crystal	symmetry	theory	result
V$_3$BN	Cmcm	r2SCAN	E$_{form}$ -0.91 eV/atom
FeRuF$_6$	R$\bar{3}$	r2SCAN+U	crystal density 4.53 g/cm³; energy relative to competing phases 22 meV/atom
LuNiGe$_2$	Immm	r2SCAN	bulk elastic modulus 117 GPa
BeHPO4·5H2O	P1	r2SCAN	V/N 8.0 Å3/atom